First-principles data

| crystal | space group | method | remark | surface energy [J/m2] |
|---|---|---|---|---|
| (21-34)-oriented rhombohedral InNaS2 surface | R-3m, No. 166 | DFT-r2SCAN | - | 0.49 |
| (001)-oriented tetragonal ordered Sn0.75Ge0.25 surface | P-4m2, No. 115 | DFT-r2SCAN | - | 0.72 |
| (101)-oriented tetragonal SnGa2ZnN4 surface | P-42m, No. 111 | DFT-r2SCAN | may be polar | 1.95 |
| (11-1)-oriented monoclinic nitrosyl hexafluorophosphate surface | Cm, No. 8 | r²SCAN+rVV10 | - | 0.17 |